Computed values

According to r2SCAN on HSE06 geometries, the vacancy-H pair (V_{Al}–H_{i}) in alpha-aluminium oxide (charge -1, spin 1/2, about C1 symmetry, nucleus: Al with 6 O at 1.84 to 1.99 Å, 1.87 Å from the atom with the most spin) has a quadrupole coupling eQVzz/h of ²⁷Al of -1.72 MHz and a net spin on the atom (in its Voronoi cell) of -0.005 electrons. At the HSE06 level, a Ta interstitial defect in diamond cubic elemental silicon (charge +1, spin 1, about C3v symmetry, nucleus: Si with 4 Si at 2.35 to 2.36 Å, 4.52 Å from the atom with the most spin, mean of 3 alike) (remark: the ground state is unsure; sensitive to the k-mesh; the isotropic part lacks core polarization) shows an isotropic ²⁹Si hyperfine coupling a of 4.72 MHz and an axial ²⁹Si hyperfine coupling b (A∥ = a + 2b) of 0.30 MHz. According to r2SCAN+rVV10//rev-vdW-DF2, the reaction 4/3 RuOF4(g) + 2/3 Si2H6(g) → Ru(s) + 1/3 RuO4(g) + 4/3 SiF4(g) + 2 H2(g) (remark: this method missed its lab check, putting depositions too far uphill) has an electronic reaction energy of -11.57 eV, a reaction free energy with each gas at 1 bar (200 °C) of -12.30 eV, a reaction free energy with each gas at 1 bar (300 °C) of -12.44 eV and a reaction free energy with each gas at 1 bar (400 °C) of -12.58 eV. According to ωB97X-D3(BJ), gaseous HfF2(NH2)⁺ (singlet, cation of: amidodifluorohafnium) has a zero-point energy of 0.801 eV, a lowest harmonic wavenumber of 100 cm-1 and a highest harmonic wavenumber of 3593 cm-1. According to ωB97M-V with measured sublimation enthalpies, the reaction Ir(EtCp)(chd)(g) + 13/2 N2H4(g) → Ir(s) + 13 HCN(g) + 15 H2(g) (chd: 1,3-cyclohexadiene) (remark: this method missed its lab check) has a reaction enthalpy at 298 K of 11.14 eV. At the DD-PBE0 on HSE06 geometries level, C replacing O in monoclinic zirconium oxide (charge +1, spin 1/2, on the O site with 3 Zr at a mean 2.09 Å, about C1 symmetry, nucleus: Zr with 6 O at 2.05 to 2.30 Å and 1 C at 2.50 Å, 2.5 Å from the atom with the most spin) (remark: this charge is never the stable one; the isotropic part is numerically unsure by about 3 MHz; the isotropic part lacks core polarization) shows an isotropic ⁹¹Zr hyperfine coupling a of -57.7 MHz. At the scalar-relativistic r2SCAN level, the krypton–tungsten neutral-atom pair in isolation (lowest-energy electronic state found) shows a highest occupied orbital energy (0.8 Å apart) of -4.54 eV, a highest occupied orbital energy (0.9 Å apart) of -4.53 eV, a highest occupied orbital energy (1 Å apart) of -4.48 eV, a highest occupied orbital energy (1.1 Å apart) of -4.38 eV, a highest occupied orbital energy (1.2 Å apart) of -4.24 eV and a highest occupied orbital energy (1.3 Å apart) of -3.48 eV. At the r²SCAN level, a Ga atom (with a share of the trapped electrons; neighbours O at 1.84, 1.86 and 1.89 Å; nearest metal In at 2.67 Å; 4.7 Å from the defect) at interstitial H (charge -1; as a hydroxyl; nearest metals Ga at 2.4 Å, In at 2.5 Å, Ga at 3.0 Å, In at 3.3 Å and Ga at 3.3 Å) in amorphous mixed oxide of indium, gallium and zinc in the atomic proportions 1:2:1 (remark: such values missed their lab check; a learned potential made the glass; metals trap two of the electrons, and in HSE06 such forms are almost never as stable as charge +1; includes a lasting rearrangement of the glass) shows a quadrupole coupling C_Q of ⁷¹Ga of -8.0 MHz and a field-gradient asymmetry η of 0.60. According to DD-r2SCAN, Li replacing Ga in monoclinic gallia (at the Ga site with 4 O neighbors (average distance 1.84 Å), spin moment 2 μB in the 0 charge state and 1 μB in the -1 charge state) (remark: such values missed their lab check) has an emission width at 0 K (electron capture at charge 0) of 0.60 eV. According to r²SCAN, Sb at an Ni site in a-Zr61Ni39 (mean value over the sites sampled) (remark: not checked against measurements; a learned potential made the glass; some hops end in hardly any well; only 2 sites gave a value; sites were chosen for an easy hop of the host's atom) has a barrier to hop into a neighbouring Ni vacancy of 0.22 eV. According to r2SCAN+rVV10, 2,4-pentanedione (enol tautomer) on bare Mo(110) (molecularly adsorbed at 0.89 per nm²) has a shortest bond from adsorbate C to surface Mo of 2.22 Å, a shortest bond from adsorbate O to surface Mo of 2.04 Å, a shortest bond from adsorbate H to surface Mo of 2.04 Å, a largest change in C-O bond length on adsorption of 0.140 Å, a largest change in C-C bond length on adsorption of 0.084 Å and a largest change in C-H bond length on adsorption of 0.055 Å. At the transition-state theory on rev-vdW-DF2//r2SCAN+rVV10 level, MoO2Cl2 adsorbed on a full inhibitor layer of acetylacetone (enol) (bound by Hacac → C5H7O2* + ½ H2; 3.4 per nm²) on TiN(100) (clean surface) (1.78 nm² surface unit cell) (remark: not checked against measurements; the adsorbed precursor is ionized, so this holds only at about one per cell; with estimated vibrations) shows a Arrhenius activation energy of molecular desorption (400 °C) of 0.73 eV, a log10 of the rate constant of molecular desorption in s⁻¹ (250 °C) of 9.3, a log10 of the rate constant of molecular desorption in s⁻¹ (400 °C) of 11.0 and a log10 of the rate constant of molecular desorption in s⁻¹ (550 °C) of 11.9. According to LAK on r2SCAN geometries, an O atom (bonded to 2 In and 2 Zn; 3.37 Å from the defect) at an O vacancy holding one H (charge +1; as H on metal; the missing O was bonded to 2 In, 1 Ga and 1 Zn; nearest metals Ga at 1.9 Å, Zn at 2.5 Å, In at 2.7 Å, In at 3.1 Å and In at 3.6 Å) in amorphous mixed oxide of indium, gallium and zinc in the atomic proportions 3:2:1 (remark: such values missed their lab check; a learned potential made the glass) has a quadrupole coupling C_Q of ¹⁷O of 1.85 MHz. According to LDA, Lu-doped rocksalt Ga0.75Sc0.25N with 2.08% of the cation sites substituted (cell and ions relaxed to zero stress, single Ga35Sc12LuN48 SQS cell) (remark: the same calculation in r2SCAN+rVV10 missed its lab check) has an energy relative to the wurtzite phase of 421.7 meV per formula unit. At the HISS level, V_O with added F near the a-HfO2/a-In3GaZn2O8 interface (6.4 Å into the a-In3GaZn2O8 from interface 1) (remark: one site in one model; a lower structure may be missing; not checked against measurements) shows a passivation reaction energy (negative if exothermic) exchanging atoms with F2 molecules (Fermi level at mid-gap of amorphous In3GaZn2O8) of -2.46 eV and a passivation reaction energy (negative if exothermic) from HF, releasing 1/2 H2 (Fermi level at mid-gap of amorphous In3GaZn2O8) of 0.58 eV. At the r²SCAN level, the N_O defect in amorphous In2O3 (site: O, original coordination: 3 In (2.04, 2.05, 2.10 Å), Fermi level: CBM, reference states: ½N2 and ½O2) (remark: a learned potential made the glass; not checked against measurements, and a related check on crystals missed; a single hole may be bound too weakly; one site in one model; may include the glass's own relaxation) shows a formation energy (charge 0) of 4.53 eV. According to r²SCAN, a peroxo species hosting self-trapped holes (charge state +2) in the amorphous phase of InGaZnO4 (on atoms within a few Å of an O site at the top of the valence band, originally bonded to Zn at 1.95 Å, Ga at 1.95 Å, Zn at 2.00 Å, In at 2.17 Å, Fermi level at the conduction band minimum, against the perfect film) (remark: a learned potential made the glass; not checked against measurements, and a related check on crystals missed; one site in one model; the holes would rather be in the valence band) has a formation energy (charge +2) of 3.29 eV. According to HISS, a Ge vacancy near the interface of pseudomorphic Si0.75Ge0.25 on Si(001) (7.6 Å into the Si0.75Ge0.25 from interface 1, at a site bonded to 2 Ge + 2 Si) (remark: one site in one model; the same calculation in HSE06 missed its lab check) has a transition level above valence band of Si0.75Ge0.25 (+1/0) of 0.11 eV and a transition level above valence band of Si0.75Ge0.25 (0/-1) of 0.61 eV. According to ωB97M-V//r2SCAN+rVV10 with a CCSD(T) cluster correction, the etch step (*O)2SiF2 + HF(g) + H2O(g) → (*O)SiF3 + *OH + H2O(g) (HF breaking the Si-O back bond, with H2O as the proton's relay; once the site has reacted with 1 HF) on hydroxylated α-cristobalite SiO2(101) with 4.9 single silanols per nm² (surface unit cell of 1.63 nm²) (remark: r2SCAN+rVV10 missed its lab check on barriers; the saddle may be that of another motion) has an activation barrier (from the adsorbed state) of 0.75 eV, a transition-state energy (relative to the separated reactants) of -0.35 eV, a reverse barrier (from the adsorbed products) of 0.55 eV and an overall barrier (largest rise from any state to a later one, desorption included) of 0.96 eV. According to rev-vdW-DF2, TaCp(CO)4 adsorbed on Si-terminated TaSi2(10-12) (remark: this method missed its lab check; the surface itself rearranges) has an adsorption energy (negative if bound) of -1.18 eV and a formation energy (against Ta(s), CH4(g), H2O(g) and H2(g)) of 11.79 eV. According to r2SCAN + harmonic transition-state theory, diffusion of interstitial B in Ti2AlC (P6_3/mmc, hexagonal) (along the fastest axis, parallel to the (001) plane, B2H6 and H2 partial pressures of 1 bar each, dilute-solution approximation, compound formation neglected) (remark: not checked against measurements; beyond the dilute limit, so only a formal value) has a log10 of the permeability in atoms/(m s) (100 °C) of 11.1, a log10 of the permeability in atoms/(m s) (400 °C) of 18.6 and a log10 of the permeability in atoms/(m s) (800 °C) of 22.3. At the r2SCAN-D4/SMD//B3LYP-D4 level, H3O⁺-promoted acid hydrolysis of the Si-Br bond of the halogen-etched Si model cluster Si(SiH3)3-Br in water (3 extra explicit H2O, [etchant] = 1 M, associative pathway) (remark: this method missed its lab check; the change with temperature is unreliable; rough, as its top isn't a saddle; probably too high, as the hydronium must stay beside the bond) shows a log10 of the Eyring rate per bond in s⁻¹ (80 °C, 1 mol/L of etchant) of -1.7 and a log10 of the Eyring rate per bond in s⁻¹ (160 °C, 1 mol/L of etchant) of -0.9. According to PBE0-D3(BJ), the gas-phase reaction MoF5Cl → MoF5 + Cl has a bond dissociation enthalpy at 298 K of 201.1 kJ/mol and a reaction entropy at 298 K and 1 bar of 153 J/(mol K). According to PBE0-D3(BJ)//ωB97X-D3(BJ), the gas-phase dissociation Si(CH2tBu)F3 → Si(CH2tBu)F2 + F (remark: not checked against measurements) has a bond dissociation energy at 0 K of 6.74 eV. At the HSE06 level, O-vacancy defect in an a-In-Zn-O film composition of In:Zn = 5:1 (atomic) (remark: a learned potential made the glass; not checked against measurements) shows a standard deviation over samples of the long-range migration barrier from the deepest site (charge +2) of 0.20 eV. According to r2SCAN+rVV10, the reaction Y* + PMe3(g) → Y(PMe3)* at a top Y atom (originally bonded to 8 F) on YF3(010) surface (surface unit cell of 1.66 nm²) (remark: not checked against measurements) has a reaction energy of the ligand's uptake of -1.07 eV. At the PBE0-D3(BJ)//ωB97X-D3(BJ) level, the gas-phase dissociative ionization e⁻ + SnMeI3 → SnMeI2 + I⁺ + 2 e⁻ (remark: not checked against measurements) shows a thermochemical threshold energy at 0 K of 12.90 eV. At the r2SCAN+rVV10 level, wurtzite AlN with Y on 33.3% of the cation sites ((0001) film at -1% biaxial strain, one quasi-random Al32Y16N48 cell, single domain) shows a clamped-ion piezoelectric constant e33 of -0.58 C/m², an internal-strain part of the piezoelectric constant e33 of 2.49 C/m² and a clamped-ion elastic constant C33 of 365 GPa. At the HSE06 on r2SCAN+rVV10 geometries level, Ti-doped m-Hf0.5Zr0.5O2 (P21/c), 12.5 cat% Ti (epitaxially strained to the (001) plane of the polar phase at +2% biaxial strain, in its own lowest-energy orientation, single Hf14Zr14Ti4O64 SQS) (remark: not checked against measurements) shows a calculated band gap (counting any defect levels) of 4.60 eV. According to HSE06, a stack of SiO2 on the polar faces of 4H-SiC (interface 1, the Si face, (0001), of 4H-SiC against SiO2) (remark: one small model of the interface; this method missed its lab check) has a valence band offset (VBM of 4H-SiC less that of amorphous SiO2) of 2.19 eV and a conduction band offset (CBM of amorphous SiO2 less that of 4H-SiC) of 2.15 eV. According to HSE06 ΔSCF on r2SCAN+rVV10 geometries, an O atom (in CH4InO; bonded to H and In, and to Zn of the surface) of the adsorbed product of the step O-InMe2* + H2O → O-InMe(OH)* + CH4 (earlier: InMe3 binds at O-H and loses Me as CH4) on hydroxyl-covered wurtzite-type ZnO(0001) bearing 5.6 bridge-bonded OH groups per square nanometer (coverage 0.92 × 10¹⁴ cm⁻²) (remark: its lab check passed, but had no case like this; the slab has an unscreened polarization field; the slab's own field lowers the top's lines by roughly 0.2 eV against the substrate's; the product may have lower forms) has a core-level O 1s binding energy (from the vacuum level of the adsorbate-free surface, calibrated to one measured line) of 534.69 eV and a core-level O 1s binding-energy shift (relative to the substrate's own line) of 1.57 eV. At the r²SCAN level, an O atom (bonded to 4 In; 3.99 Å from the defect) at interstitial H (charge -1; as a hydroxyl; nearest metals In at 2.5 Å, Ga at 2.5 Å, In at 2.6 Å, In at 2.6 Å and In at 2.9 Å) in amorphous In-Ga oxide (In:Ga = 2:1) (remark: such values missed their lab check; a learned potential made the glass; it may ionize in a larger cell; metals trap two of the electrons, and in HSE06 such forms are almost never as stable as charge +1; includes a lasting rearrangement of the glass) shows a quadrupole coupling C_Q of ¹⁷O of 1.47 MHz and a field-gradient asymmetry η of 0.71.